Calculated properties

amorphous InGaZnO4 quenched at 270 K/ps, O atom (bonded to 2 In and 2 Ga at 1.90 to 2.30 Å), defect-free, quenched sample 5; LAK on r2SCAN geometries (remark: such values missed their lab check; a learned potential made the glass); quadrupole coupling C_Q of ¹⁷O -1.13 MHz